Calculated properties

compound; case; functional; remark; result
pristine (0001) facet of α-phase Al2O3; "surface Al atom (bonded to 3 O, and to O of the adsorbate; 0.2 Å above the adsorbate-free surface's top heavy atom) beside intact adsorbed acetylacetone (enol), areal coverage of 0.73 per square nanometer"; r2SCAN on r2SCAN+rVV10 geometries; at best metastable, as a reacted form is lower; "Bader charge on Al in the ground state 2.47 e; Bader charge of Al with the core hole (hole charge included) 2.92 e"
w-aluminum nitride; nitrogen vacancy, in the q = -1 charge state; r²SCAN; "the ground state's spin is unsure; leaves out electrons in basins with no nucleus"; "mean net Bader charge of 2 aluminum atoms located 1.8 Å from the center of the defect (algebraically lower of 2 site types there) 1.81 e; q_Bader(Al) for one atom 1.8 Å from the defect center (higher of 2 distinct values at this distance) 1.90 e; Bader effective charge of an individual Al atom at a distance of 1.9 Å from the defect center 1.51 e; ⟨q_Bader⟩ over 5 N atoms at 3.0 Å from the defect centre -2.39 e; Bader effective charge of an individual Al atom at a distance of 3.0 Å from the defect center 2.39 e; Bader effective charge of an individual N atom at a distance of 3.1 Å from the defect center -2.41 e"